Relaxed structures from a DFT study of these cases:
- the reaction Ga* + Cl* + NH3(g) → Ga(NH2)* + HCl(g) at a top Ga atom (originally bonded to 3 N and 2 Cl) on GaN(0001), with three Cl for every four top Ga atoms
- a top Ga atom (originally bonded to 3 N and 2 Cl) carrying 1 NH2 (the surface has 1 Cl fewer) on GaN(0001), with three Cl for every four top Ga atoms

They can include metastable forms and reference structures, such as a clean host or a free molecule. Learned potentials proposed many of the starting structures, and made any amorphous part.

A slab (Cl8Ga48H11N49), relaxed in r2SCAN+rVV10 with the first 57 atoms held:
116
Lattice="11.0056 0 0 -5.5028 9.5311 0 0 0 32.5" pbc="T T F"
H 1.829 0.009 6
H -0.906 1.589 6
H 1.829 3.167 6
H 7.332 3.187 6
H 4.597 4.766 6
H 7.332 6.345 6
H 1.829 6.364 6
H -0.906 7.943 6
H 1.829 9.522 6
N 7.339 0.003 7.02
N 4.586 1.589 6.954
N 10.085 1.589 7.02
N 1.836 3.18 7.02
N 7.339 3.174 7.02
N -0.917 4.766 6.954
N 4.582 4.766 7.02
N -3.667 6.357 7.02
N 1.836 6.351 7.02
N -0.921 7.943 7.02
N 4.586 7.943 6.954
N -3.667 9.528 7.02
Ga 3.708 0.068 7.603
Ga 0.917 1.589 7.639
Ga 6.341 1.589 7.603
Ga 3.708 3.109 7.603
Ga -1.795 3.245 7.603
Ga 0.838 4.766 7.603
Ga 6.42 4.766 7.639
Ga -1.795 6.286 7.603
Ga 3.708 6.422 7.603
Ga 0.917 7.943 7.639
Ga 6.341 7.943 7.603
Ga 3.708 9.463 7.603
N 3.668 0 9.56
N 9.171 0 9.56
N 0.917 1.589 9.56
N 6.42 1.589 9.56
N -1.834 3.177 9.56
N 3.668 3.177 9.56
N 0.917 4.766 9.56
N 6.42 4.766 9.56
N -1.834 6.354 9.56
N 3.668 6.354 9.56
N -4.586 7.943 9.56
N 0.917 7.943 9.56
Ga 1.834 0 10.198
Ga 7.337 0 10.198
Ga -0.917 1.589 10.198
Ga 4.586 1.589 10.198
Ga 1.834 3.177 10.198
Ga 7.337 3.177 10.198
Ga -0.917 4.766 10.198
Ga 4.586 4.766 10.198
Ga -3.669 6.354 10.198
Ga 1.834 6.354 10.198
Ga -0.917 7.943 10.198
Ga 4.586 7.943 10.198
N 1.838 0.037 12.131
N 4.606 1.571 12.117
N 1.843 3.18 12.147
N 7.353 3.218 12.127
N 4.574 4.747 12.142
N 1.836 6.366 12.148
N 7.323 6.366 12.149
N -0.937 7.913 12.139
N 4.587 7.948 12.149
N 1.826 9.514 12.13
N 10.062 1.568 12.151
N -0.892 4.758 12.164
Ga 6.451 1.606 12.735
Ga 0.89 1.614 12.784
Ga 3.685 3.13 12.79
Ga -1.824 3.174 12.806
Ga 0.95 4.772 12.823
Ga 6.399 4.779 12.79
Ga -1.852 6.321 12.805
Ga 3.676 6.352 12.778
Ga 0.891 7.945 12.796
Ga -4.579 7.986 12.764
Ga -1.821 9.526 12.762
Ga 3.634 9.508 12.834
N 6.509 1.649 14.617
N 0.86 1.651 14.72
N 3.732 3.05 14.736
N 6.365 4.805 14.746
N 3.696 6.342 14.718
N 0.83 7.93 14.732
N -4.559 8.062 14.709
N -1.809 9.506 14.691
N -1.813 3.171 14.76
N 1.007 4.778 14.799
N -1.904 6.265 14.778
N 3.586 9.466 14.81
Ga 1.88 0.12 15.32
Ga 7.346 3.222 15.33
Ga 4.728 1.465 15.403
Ga 10.039 1.547 15.416
Ga 1.919 3.146 15.425
Ga -0.866 4.724 15.434
Ga 4.528 4.714 15.375
Ga 1.873 6.424 15.392
Ga 7.241 6.41 15.366
Ga -1 7.879 15.363
Ga 4.607 7.912 15.396
Ga 7.194 0 15.488
N 5.84 0.652 16.877
Cl 2.329 1.255 17.26
Cl 3.452 4.394 17.339
Cl 5.861 6.887 17.259
Cl 2.33 7.521 17.327
H 6.264 1.396 17.435
Cl 9.914 1.057 17.539
Cl 7.186 3.499 17.503
Cl -0.366 4.484 17.536
Cl -1.564 7.728 17.49
H -0.079 9.521 17.53

A slab (Cl8Ga48H11N49), relaxed in r2SCAN+rVV10 with the first 57 atoms held:
116
Lattice="11.0056 0 0 -5.5028 9.5311 0 0 0 32.5" pbc="T T F"
H 1.829 0.009 6
H -0.906 1.589 6
H 1.829 3.167 6
H 7.332 3.187 6
H 4.597 4.766 6
H 7.332 6.345 6
H 1.829 6.364 6
H -0.906 7.943 6
H 1.829 9.522 6
N 7.339 0.003 7.02
N 4.586 1.589 6.954
N 10.085 1.589 7.02
N 1.836 3.18 7.02
N 7.339 3.174 7.02
N -0.917 4.766 6.954
N 4.582 4.766 7.02
N -3.667 6.357 7.02
N 1.836 6.351 7.02
N -0.921 7.943 7.02
N 4.586 7.943 6.954
N -3.667 9.528 7.02
Ga 3.708 0.068 7.603
Ga 0.917 1.589 7.639
Ga 6.341 1.589 7.603
Ga 3.708 3.109 7.603
Ga -1.795 3.245 7.603
Ga 0.838 4.766 7.603
Ga 6.42 4.766 7.639
Ga -1.795 6.286 7.603
Ga 3.708 6.422 7.603
Ga 0.917 7.943 7.639
Ga 6.341 7.943 7.603
Ga 3.708 9.463 7.603
N 3.668 0 9.56
N 9.171 0 9.56
N 0.917 1.589 9.56
N 6.42 1.589 9.56
N -1.834 3.177 9.56
N 3.668 3.177 9.56
N 0.917 4.766 9.56
N 6.42 4.766 9.56
N -1.834 6.354 9.56
N 3.668 6.354 9.56
N -4.586 7.943 9.56
N 0.917 7.943 9.56
Ga 1.834 0 10.198
Ga 7.337 0 10.198
Ga -0.917 1.589 10.198
Ga 4.586 1.589 10.198
Ga 1.834 3.177 10.198
Ga 7.337 3.177 10.198
Ga -0.917 4.766 10.198
Ga 4.586 4.766 10.198
Ga -3.669 6.354 10.198
Ga 1.834 6.354 10.198
Ga -0.917 7.943 10.198
Ga 4.586 7.943 10.198
N 1.84 0.009 12.148
N 7.311 0.007 12.116
N 4.576 1.575 12.132
N 10.081 1.568 12.142
N 1.837 3.179 12.147
N 7.36 3.214 12.127
N 1.86 6.378 12.13
N -0.93 7.909 12.14
N 4.585 7.954 12.149
N 4.585 4.731 12.151
N -0.899 4.762 12.151
N 7.317 6.37 12.163
Ga 6.42 1.625 12.735
Ga 0.911 1.594 12.784
Ga 3.666 3.136 12.834
Ga -1.813 3.166 12.785
Ga 0.951 4.794 12.763
Ga 6.412 4.773 12.812
Ga -1.854 6.322 12.806
Ga 3.704 6.343 12.776
Ga -4.597 7.975 12.823
Ga 0.906 7.952 12.768
Ga -1.82 9.51 12.791
Ga 3.62 9.523 12.79
N 6.429 1.695 14.616
N 0.892 1.607 14.722
N -1.773 3.149 14.743
N 1.008 4.848 14.708
N 3.749 6.334 14.713
N 0.883 7.952 14.695
N -1.802 9.45 14.729
N 3.527 9.523 14.736
N 3.652 3.073 14.81
N 6.404 4.782 14.764
N -1.877 6.251 14.78
N -4.621 8.026 14.801
Ga 7.372 3.207 15.33
Ga 1.917 6.453 15.318
Ga 1.876 0.069 15.393
Ga 7.16 0.062 15.406
Ga 10.071 1.514 15.378
Ga 1.797 3.181 15.398
Ga -0.821 4.71 15.364
Ga 4.574 4.702 15.415
Ga 7.276 6.379 15.438
Ga -0.931 7.84 15.365
Ga 4.513 7.997 15.419
Ga 4.658 1.465 15.484
N 5.897 0.621 16.878
Cl 10.325 0.444 17.347
Cl 2.595 1.012 17.327
Cl 0.28 3.764 17.259
Cl 2.688 7.416 17.254
H 6.328 1.362 17.435
Cl 7.69 3.211 17.502
Cl 4.211 4.353 17.538
Cl 6.824 6.694 17.54
Cl -0.776 7.281 17.492
H 0.028 9.461 17.531

A slab (Cl8Ga48H11N49), relaxed in r2SCAN+rVV10 with the first 57 atoms held:
116
Lattice="11.0056 0 0 -5.5028 9.5311 0 0 0 32.5" pbc="T T F"
H 1.829 0.009 6
H -0.906 1.589 6
H 1.829 3.167 6
H 7.332 3.187 6
H 4.597 4.766 6
H 7.332 6.345 6
H 1.829 6.364 6
H -0.906 7.943 6
H 1.829 9.522 6
N 7.339 0.003 7.02
N 4.586 1.589 6.954
N 10.085 1.589 7.02
N 1.836 3.18 7.02
N 7.339 3.174 7.02
N -0.917 4.766 6.954
N 4.582 4.766 7.02
N -3.667 6.357 7.02
N 1.836 6.351 7.02
N -0.921 7.943 7.02
N 4.586 7.943 6.954
N -3.667 9.528 7.02
Ga 3.708 0.068 7.603
Ga 0.917 1.589 7.639
Ga 6.341 1.589 7.603
Ga 3.708 3.109 7.603
Ga -1.795 3.245 7.603
Ga 0.838 4.766 7.603
Ga 6.42 4.766 7.639
Ga -1.795 6.286 7.603
Ga 3.708 6.422 7.603
Ga 0.917 7.943 7.639
Ga 6.341 7.943 7.603
Ga 3.708 9.463 7.603
N 3.668 0 9.56
N 9.171 0 9.56
N 0.917 1.589 9.56
N 6.42 1.589 9.56
N -1.834 3.177 9.56
N 3.668 3.177 9.56
N 0.917 4.766 9.56
N 6.42 4.766 9.56
N -1.834 6.354 9.56
N 3.668 6.354 9.56
N -4.586 7.943 9.56
N 0.917 7.943 9.56
Ga 1.834 0 10.198
Ga 7.337 0 10.198
Ga -0.917 1.589 10.198
Ga 4.586 1.589 10.198
Ga 1.834 3.177 10.198
Ga 7.337 3.177 10.198
Ga -0.917 4.766 10.198
Ga 4.586 4.766 10.198
Ga -3.669 6.354 10.198
Ga 1.834 6.354 10.198
Ga -0.917 7.943 10.198
Ga 4.586 7.943 10.198
N 1.839 0.037 12.13
N 4.606 1.572 12.118
N 1.843 3.18 12.147
N 7.354 3.218 12.128
N 4.575 4.748 12.142
N 1.836 6.365 12.149
N 7.324 6.365 12.149
N -0.937 7.913 12.14
N 4.587 7.948 12.149
N 1.825 9.514 12.131
N 10.06 1.568 12.15
N -0.891 4.758 12.165
Ga 6.451 1.607 12.736
Ga 0.889 1.612 12.778
Ga 3.686 3.131 12.791
Ga -1.824 3.175 12.806
Ga 0.951 4.771 12.824
Ga 6.399 4.779 12.792
Ga -1.851 6.321 12.806
Ga 3.676 6.351 12.78
Ga 0.891 7.944 12.797
Ga -4.578 7.985 12.762
Ga -1.821 9.527 12.762
Ga 3.634 9.508 12.835
N 6.509 1.65 14.617
N 0.856 1.645 14.712
N 3.73 3.053 14.737
N 6.366 4.806 14.748
N 3.697 6.342 14.719
N 0.83 7.929 14.733
N -4.558 8.061 14.706
N -1.809 9.508 14.691
N -1.812 3.171 14.76
N 1.009 4.774 14.803
N -1.902 6.266 14.779
N 3.585 9.465 14.811
Ga 1.88 0.12 15.315
Ga 7.347 3.223 15.331
Ga 4.728 1.468 15.403
Ga 10.037 1.546 15.414
Ga 1.916 3.135 15.418
Ga -0.865 4.724 15.436
Ga 4.53 4.715 15.381
Ga 1.874 6.422 15.395
Ga 7.242 6.411 15.369
Ga -1.001 7.88 15.363
Ga 4.609 7.912 15.395
Ga 7.192 0 15.489
N 5.842 0.653 16.878
Cl 2.328 1.298 17.245
Cl 5.87 6.905 17.261
Cl 2.325 7.514 17.331
H 6.268 1.397 17.436
Cl 3.515 4.407 17.361
Cl 9.926 1.059 17.538
Cl 7.203 3.498 17.503
Cl -0.364 4.499 17.538
Cl -1.58 7.745 17.487
H -0.076 9.523 17.532

A slab (Cl8Ga48H11N49), relaxed in r2SCAN+rVV10 with the first 57 atoms held:
116
Lattice="11.0056 0 0 -5.5028 9.5311 0 0 0 32.5" pbc="T T F"
H 1.829 0.009 6
H -0.906 1.589 6
H 1.829 3.167 6
H 7.332 3.187 6
H 4.597 4.766 6
H 7.332 6.345 6
H 1.829 6.364 6
H -0.906 7.943 6
H 1.829 9.522 6
N 7.339 0.003 7.02
N 4.586 1.589 6.954
N 10.085 1.589 7.02
N 1.836 3.18 7.02
N 7.339 3.174 7.02
N -0.917 4.766 6.954
N 4.582 4.766 7.02
N -3.667 6.357 7.02
N 1.836 6.351 7.02
N -0.921 7.943 7.02
N 4.586 7.943 6.954
N -3.667 9.528 7.02
Ga 3.708 0.068 7.603
Ga 0.917 1.589 7.639
Ga 6.341 1.589 7.603
Ga 3.708 3.109 7.603
Ga -1.795 3.245 7.603
Ga 0.838 4.766 7.603
Ga 6.42 4.766 7.639
Ga -1.795 6.286 7.603
Ga 3.708 6.422 7.603
Ga 0.917 7.943 7.639
Ga 6.341 7.943 7.603
Ga 3.708 9.463 7.603
N 3.668 0 9.56
N 9.171 0 9.56
N 0.917 1.589 9.56
N 6.42 1.589 9.56
N -1.834 3.177 9.56
N 3.668 3.177 9.56
N 0.917 4.766 9.56
N 6.42 4.766 9.56
N -1.834 6.354 9.56
N 3.668 6.354 9.56
N -4.586 7.943 9.56
N 0.917 7.943 9.56
Ga 1.834 0 10.198
Ga 7.337 0 10.198
Ga -0.917 1.589 10.198
Ga 4.586 1.589 10.198
Ga 1.834 3.177 10.198
Ga 7.337 3.177 10.198
Ga -0.917 4.766 10.198
Ga 4.586 4.766 10.198
Ga -3.669 6.354 10.198
Ga 1.834 6.354 10.198
Ga -0.917 7.943 10.198
Ga 4.586 7.943 10.198
N 1.867 0.006 12.149
N 4.594 1.598 12.13
N 1.791 3.175 12.128
N 7.375 3.179 12.142
N 4.595 4.752 12.126
N 1.865 6.354 12.148
N 7.303 6.358 12.135
N -0.919 7.943 12.145
N 4.581 7.941 12.147
N 1.803 9.524 12.136
N 10.087 1.569 12.154
N -0.921 4.783 12.155
Ga 3.637 3.175 12.74
Ga 3.709 0.02 12.824
Ga 0.92 1.569 12.799
Ga 6.422 1.61 12.781
Ga -1.794 3.176 12.809
Ga 6.421 4.745 12.783
Ga 0.92 4.787 12.791
Ga 3.708 6.331 12.819
Ga -1.875 6.371 12.768
Ga 0.913 7.919 12.791
Ga -4.59 7.97 12.784
Ga 3.63 9.511 12.775
N 3.568 3.173 14.625
N 6.449 1.648 14.715
N 6.444 4.71 14.715
N 0.918 4.82 14.746
N -1.943 6.394 14.708
N 0.909 7.882 14.734
N -4.594 8.011 14.729
N 3.568 9.486 14.718
N 3.777 0.049 14.792
N 0.919 1.54 14.75
N -1.713 3.177 14.796
N 3.774 6.295 14.782
Ga 1.781 3.18 15.325
Ga 7.224 6.362 15.345
Ga 1.915 0.005 15.42
Ga 10.101 1.486 15.388
Ga 7.432 3.18 15.373
Ga -0.907 4.872 15.375
Ga 1.916 6.355 15.414
Ga -0.909 7.912 15.414
Ga 4.594 7.957 15.411
Ga 1.728 9.527 15.355
Ga 4.638 1.734 15.457
Ga 4.633 4.613 15.451
N 4.75 3.179 16.891
Cl 6.166 0.031 17.334
Cl 10.233 0.298 17.328
Cl -0.752 6.156 17.296
Cl 6.132 6.378 17.317
H 3.89 3.179 17.444
Cl 1.498 3.211 17.5
Cl 7.877 3.23 17.527
Cl 2.567 6.712 17.487
Cl -2.96 9.239 17.504
H 5.527 3.181 17.55
